Calculated properties

[AM05] Nb2Fe3Sn2 [R3m, no. 160]: electron effective mass m* = 0.36 mₑ